{"compound": "CrFePt6", "space_group": "P4/mmm", "method": "DFT (r2SCAN)", "mean density of states in a window of roughly ±0.4 eV centred on EF [states/eV per atom]": 0.929, "electron spin polarization in an energy window around EF [%]": 29.54, "maximum local spin moment [μ_B]": 3.543}
{"compound": "NiSi2", "space_group": "Fm-3m", "system": "Zr substituting for Ni, 1 in 8", "method": "DFT (r2SCAN)", "ΔE_sub [eV]": 2.99}
{"compound": "Y8SnSb3Te4", "space_group": "R-3m", "method": "optB88-vdW", "remark": "doubtful: it includes the strain energy of another functional's geometry", "enthalpy of formation [eV atom⁻¹]": -1.31}
{"compound": "CuSnSb", "space_group": "P3m1", "method": "DFT-PBEsol", "minimum optical phonon frequency ω_min at the Γ point (imaginary modes negative) [cm^-1]": 95.65}
{"compound": "MgY3Ir2", "space_group": "P4/mmm", "system": "(110) face, thickness t = 9.8 Å", "method": "DFT (r2SCAN)", "average nearest-neighbor distance ⟨dNN⟩ [Å]": 2.895, "film thickness t from the outermost nuclear positions [Å]": 7.509, "shortest interatomic distance d_min [Å]": 2.720}
{"compound": "lanthanum orthotantalate", "space_group": "Cmc2_1", "system": "Ir incorporated on the Ta sublattice, sublattice concentration 1/4", "method": "vdW-DF2", "total spin moment ms of the cell [μ_B]": 2, "maximum local spin moment [μ_B]": 1.071}
{"compound": "gallium orthotantalate", "space_group": "C2/m", "system": "(001) face, thickness t = 19.1 Å", "method": "hybrid DFT (HSE06)", "IP [eV]": 7.88}
{"compound": "InAl4P4As", "space_group": "Imm2", "method": "MS1", "remark": "doubtful", "conduction-band effective mass [m₀]": 0.39}
{"compound": "Ag2Al2SSe3", "space_group": "C2", "method": "DFT-PBEsol", "K0 [GPa]": 47}
{"compound": "C54 TiSi2", "space_group": "Fddd", "system": "Pb substituting for Si, 1 in 24", "method": "vdW-DF2", "remark": "doubtful: it includes the strain energy of another functional's geometry", "ΔE_sub [eV]": 2.58}
{"compound": "orthorhombic tungsten diphosphide", "system": "Sc incorporated on the W sublattice, sublattice concentration 1/12", "method": "hybrid DFT (HSE06)", "ΔE_sub [eV]": -0.66}
{"compound": "Hf3ZrS7Te", "space_group": "P3m1", "system": "As incorporated on the S sublattice (site 4 of 7), sublattice concentration 1/28", "method": "r2SCAN+D3(BJ)", "ΔE_sub [eV]": 2.97}